Simulation summary

| formula | symmetry | case | theory | remark | ΔE_sub [eV] |
|---|---|---|---|---|---|
| trigonal ZrY4Si3 | P-31m, no. 162 | Nb-for-Zr substitution (Nb(Zr)), 1 in 4 | rVV10 | doubtful: it includes the strain energy of another functional's geometry | 0.51 |
| orthorhombic AgSe3I | Pmna, no. 53 | Br-for-Se substitution (Br(Se)) (3-fold site), 1 in 24 | r2SCAN+D3(BJ) | doubtful: it includes the strain energy of another functional's geometry | 0.72 |
| CuAlSeTe | I212121 | Sb substituting for Se, 1 in 8 | r2SCAN+rVV10+SOC | - | 1.93 |
| tetragonal Ag2V3 | I4/mmm, no. 139 | Fe-for-vanadium substitution (Fe(V)) (8-fold site), 1 in 15 | DFT (LDA) | doubtful: it includes the strain energy of another functional's geometry | 0.10 |
| monoclinic ordered Ga0.625Al0.375P | Cm, no. 8 | N-for-P substitution (N(P)) (site 4 of 8), 1 in 16 | r2SCAN+D3(BJ) | doubtful: the cell isn't fully relaxed | 0.78 |
| triclinic Ag2Pt3 | P1, no. 1 | Pb-for-Ag substitution (Pb(Ag)) (site 3 of 4), 1 in 12 | r2SCAN+rVV10 | - | -0.30 |
| tialite (TiAl2O5) | - | Zr-for-Ti substitution (Zr(Ti)), 1 in 6 | WC | doubtful: it includes the strain energy of another functional's geometry | -0.33 |
| monoclinic GaNa5Ge2 | P2_1/m, no. 11 | Pb-for-Ga substitution (Pb(Ga)), 1 in 4 | DFT-HSE06 | - | 1.07 |
| tetragonal RuMo2Ti2 | I4/mmm, no. 139 | Mg-for-Ti substitution (Mg(Ti)), 1 in 10 | PET-MAD-S 1.6 (machine-learned potential) | - | 1.58 |
| cubic IrGe2 | Fm-3m, no. 225 | Ga-for-Ge substitution (Ga(Ge)), 1 in 16 | GAM | - | -0.16 |
| CrCo5As | P4/mmm | Ni substituting for Co (12-fold site), 1 in 20 | DFT-r2SCAN | doubtful | -0.05 |
| Nb7Mo | I4/mmm | W substituting for Mo, 1 in 4 | PET-OMAD-S (machine-learned potential) | - | 0.18 |
| Y5Sn3 | P63/mcm | Zn substituting for Sn, 1 in 12 | PET-OMat-S (machine-learned potential) | - | 1.70 |
| Ti3Nb3Ge4 | C2 | Si substituting for Ge (site 1 of 3), 1 in 12 | r2SCAN+SOC | doubtful: it includes the strain energy of another functional's geometry | -0.28 |
| hexagonal GaNiZr | P-62m, no. 189 | Hf-for-Zr substitution (Hf(Zr)), 1 in 9 | DFT-PBEsol | - | 0.07 |
| orthorhombic Rh4TiLa2Si3 | C222, no. 21 | Pb-for-Si substitution (Pb(Si)) (4-fold site), 1 in 9 | DFT (LDA) | doubtful: it includes the strain energy of another functional's geometry | 1.65 |
| La3Pt2In3 | P-62m | Gd substituting for La, 1 in 9 | PET-OMat-S (machine-learned potential) | - | 0.05 |
| tetragonal Ir5Mg2B2Ge | P4/mbm, no. 127 | Ga-for-B substitution (Ga(B)), 1 in 8 | DFT-PBEsol | - | 2.19 |
| LaCu2GeSi | I4mm | Sb substituting for Si, 1 in 5 | r2SCAN+SOC | doubtful: it includes the strain energy of another functional's geometry | -0.03 |
| CuHg2GaS4 | I-4 | In substituting for Hg (site 1 of 2), 1 in 8 | vdW-DF2 | doubtful: it includes the strain energy of another functional's geometry | -1.04 |
| tetragonal SnMgCa | P4/nmm, no. 129 | Ge-for-Sn substitution (Ge(Sn)), 1 in 8 | r2SCAN+SOC | doubtful: it includes the strain energy of another functional's geometry | 0.10 |
| hexagonal InTi4SiC2 | P-6m2, no. 187 | Ge-for-C substitution (Ge(C)), 1 in 8 | DFT-r2SCAN | - | 3.86 |
| cubic Pd3YS4 | Pm-3n, no. 223 | Br-for-S substitution (Br(S)), 1 in 16 | MS0 | doubtful: it includes the strain energy of another functional's geometry | 1.13 |
| TiSn3S8 | P-3m1 | N substituting for S (site 3 of 4), 1 in 24 | rev-vdW-DF2 | - | 2.81 |
| C15 Co2Ta | - | La-for-Ta substitution (La(Ta)), 1 in 8 | DFT-HSE06 | doubtful: the run may have ended in a false, metastable or unconverged electronic or spin state | 0.81 |
| cubic InCuAgMg | F-43m, no. 216 | Zn-for-In substitution (Zn(In)), 1 in 8 | DFT-HSE06 | doubtful: it includes the strain energy of another functional's geometry | -0.07 |
| monoclinic Y6Sb5Se | C2/m, no. 12 | Si-for-Sb substitution (Si(Sb)) (site 2 of 3), 1 in 15 | DFT-PBEsol | - | 0.97 |
| NbO | Pm-3m | C substituting for O, 1 in 12 | WC | doubtful: it includes the strain energy of another functional's geometry | 4.53 |
| orthorhombic Zn8Ag2Ir | Immm, no. 71 | Au-for-Ag substitution (Au(Ag)), 1 in 8 | mBEEF | doubtful: it includes the strain energy of another functional's geometry | -0.79 |
| monoclinic Al4NiPt4Ru3 | Cm, no. 8 | Cu-for-Pt substitution (Cu(Pt)) (next to 3 Al and 5 Ru), 1 in 12 | optB88-vdW | doubtful: it includes the strain energy of another functional's geometry | 1.17 |
| Fe3Al2Si3 | P-1 | Sn substituting for Si (6-fold site), 1 in 12 | AM05 | doubtful: it includes the strain energy of another functional's geometry | 1.78 |
| BaPt4B4 | I4/m | C substituting for B, 1 in 12 | DFT-PBEsol | - | 2.43 |